rock salt HfN, point defect Pd(Hf), 1 in 16
functional: MS-PBEl
remark: doubtful: it includes the strain energy of another functional's geometry
substitution energy: 4.13 eV

Cs2BaCd2O4(010) surface in No. 12, 7.9 Å film
functional: SCAN+rVV10
theoretical smallest direct gap: 2.034 eV

ScNbGe(001) surface in No. 139, 14.8 Å film
functional: PBEsol+DMFT
largest lasting moment of a d shell in the paramagnet: 0.122 μB
largest instantaneous moment of a d shell: 1.723 μB
mass enhancement of the quasiparticles: 1.045

CrB-type ScGa
functional: HISS
theoretical band gap: 0.00 eV

Sr2PtPd3 in R-3m, Ni substituting for Pt, 1 in 4
functional: r2SCAN
substitution energy: 1.58 eV

Th2S2SeH2, point defect Bi(Se) in a sheet, 1 in 4
functional: r²SCAN+D4
work function: 6.69 eV

Mg3PtAl3Ge2 in No. 189
functional: PET-OMAD-S (machine-learned potential)
elastic constant C44: 46.61 GPa
Poisson's ratio (Hill average): 0.278
longitudinal speed of sound in a polycrystal: 5.151 km/s
transverse speed of sound in a polycrystal: 2.858 km/s
elastic Debye temperature: 365.5 K

TiVO4(010) surface in No. 11, 3.7 Å film
functional: PBEsol
electron affinity: 4.59 eV

Cu5Si(10-10) surface in No. 189, 3.8 Å film
functional: PET-OMAD-S (machine-learned potential)
surface energy: 1.80 J/m2

BeSe in No. 164
functional: HSE06+D3
bulk modulus: 32 GPa
lab value: BeSe (zincblende, F-43m): bulk modulus = 92 GPa

Sn2TiO4 in No. 135, point defect C(O) (next to 1 Sn and 2 Ti), 1 in 16
functional: r2SCAN
lattice constant c: 6.012 Å
mean distance from the doped site to its 3 nearest neighbours: 2.165 Å
change in volume per atom: -0.357 %

LiAuH2(11-20) surface in No. 166, 7.8 Å film
functional: rev-vdW-DF2
theoretical band gap: 1.11 eV

BiTeCl in No. 186, nanosheet, 3 layers
functional: PET-OMAD-S+D3(BJ) (machine-learned potential)
cleavage energy: 0.51 J/m2

HfPt7(100) surface in No. 139, 7.9 Å film
functional: PET-OMat-S (machine-learned potential)
surface energy: 1.99 J/m2

TiCo2Ga3 in No. 63
functional: HSE06
energy of formation: -0.13 eV/atom

Pd4Cu5(100) surface in No. 139, 8.0 Å film
functional: HISS
theoretical band gap: 0.00 eV

La2AsSb, slab cut parallel to the (110) plane, about 9 Å thick ({100} on the underlying cubic axes)
functional: r2SCAN
density of states within about 0.2 eV of the Fermi level: 0.060 states/eV per atom

LuVO4 in No. 63, point defect Ti(V), 1 in 6
functional: r2SCAN
lattice constant a: 5.778 Å
lattice constant b: 8.601 Å
lattice constant c: 6.931 Å
mean distance from the doped site to its 4 nearest neighbours: 1.812 Å
change in volume per atom: 0.423 %

TaNbN2(100) surface in No. 44, 4.3 Å film
functional: PBEsol
work function: 4.85 eV

NbCo4Al5(110) surface in No. 123, 4.0 Å film
functional: HSE06
remark: doubtful: it includes the strain energy of another functional's geometry
surface energy: 2.38 J/m2

CuSnAsS4 in No. 74, neutral point defect As(Sn), 28-atom cell
functional: r2SCAN
theoretical widest gap near the Fermi level: 0.317 eV
theoretical gap between filled and empty levels: 0.000 eV

Mo3CoNi2Si3(010) surface in No. 44, 8.1 Å film
functional: LDA
work function: 4.97 eV

Mg2AuAg in No. 123, point defect Cu(Mg), 1 in 16
functional: r2SCAN
lattice constant a: 4.574 Å
lattice constant c: 3.336 Å
mean distance from the doped site to its 8 nearest neighbours: 2.763 Å
change in volume per atom: -1.410 %

CsSc2F7 in No. 65, neutral point defect F(i), 30-atom cell
functional: PBEsol
net spin moment of the cell: 1 μB
largest spin moment on one atom: 0.474 μB

Ba3NbFe2O9 in No. 164
functional: CHGNet 0.3.0 (machine-learned potential)
shear modulus (Hill average): 50.39 GPa
Young's modulus (Hill average): 132.5 GPa
elastic constant C11: 192.9 GPa
elastic constant C12: 83.72 GPa
elastic constant C13: 77.17 GPa
elastic constant C33: 209.0 GPa

A15 Ti3Ir in No. 223
functional: MS1
density of states within about 0.4 eV of the Fermi level: 1.255 states/eV per atom

ScTi2Ga4 in I4/mmm, (101) surface, 4.2 Å film
functional: HSE06
theoretical band gap: 0.00 eV

Sc5Te8 in C2/m
functional: OFR2
density of states within about 0.4 eV of the Fermi level: 0.303 states/eV per atom

Ca3Ag2Zn in Cmmm, (100) surface, 12.8 Å film
functional: v2-sregTM
work function: 3.02 eV

Au5In in No. 123, point defect Ni(Au) (next to 9 Au and 1 In), 1 in 20
functional: r2SCAN
density of states within about 0.4 eV of the Fermi level: 0.365 states/eV per atom

Cs2NaLi3As2 in Pm, Hg substituting for Na, 1 in 4
functional: vdW-DF-cx
remark: doubtful
net spin moment of the cell: 0.000 μB
largest spin moment on one atom: 0.000 μB

LiAuS2(100) surface in No. 12, 13.4 Å film
functional: r2SCAN
electron affinity: 5.52 eV